Calculated properties

PBEsol predicts that a thin film exposing the (110) face of VIrCuGa (approximately 10 Å thick) has a magnetic moment of 0.17 μ_B/atom.
HISS gives the (100) surface of Fe4Pt4Ni (space group I4/mmm) (8.1 Å film) a magnetic moment of 1.75 μ_B/atom.
r²SCAN predicts that Co5CuAl6 (space group Cmmm) has a magnetic moment of 0.21 μ_B/atom.
r²SCAN predicts that a thin film exposing the (100) face of YbRu<sub>2</sub>Si<sub>2</sub> (t ≈ 8 Å, outermost Ru atoms replaced with Fe) (remark: 4f moments left out) has a magnetic moment of 0.50 μ_B/atom.
HISS gives Co<sub>2</sub>Pt<sub>2</sub>Cu<sub>3</sub> (space group C2/m) a magnetic moment of 0.74 μ_B/atom.
HSE06 predicts that a (110)-oriented surface of Ir<sub>4</sub>CoAl<sub>5</sub> (space group P4/mmm) (4.2 Å thick film) has a magnetic moment of 0.14 μ_B/atom.
PBEsol predicts that FeCo<sub>4</sub>Ge (space group C2/m) has a magnetic moment of 1.23 μ_B/atom.
r²SCAN gives the (001) surface of MnTiF6 (space group Fm-3m) (7.9 Å film) a magnetic moment of 0.62 μ_B/atom.